DFT results

Task: estimate the HSE06 result for a vacant oxygen site near the boundary between (11-20)-oriented ZnO and its amorphous Al<sub>2</sub>O<sub>3</sub> overlayer (d = 3.5 Å from interface 2 into a-Al<sub>2</sub>O<sub>3</sub>, local coordination 3 × Al) (remark: one site in one model; this method missed its lab check).
Answer: 27Al isotropic hyperfine interaction at the main spin-bearing atom, charge state +1 549.5 MHz

Q: What does HSE06+D3(BJ) give for an O vacancy near the interface of amorphous Al2O3 on monolayer MoS2 (6.2 Å into the amorphous Al2O3 from interface 1, at a site bonded to 3 Al) (remark: one site in one model; this method missed its lab check)?
A: The 27Al isotropic hyperfine interaction at the main spin-bearing atom, charge state +1 is 564.0 MHz.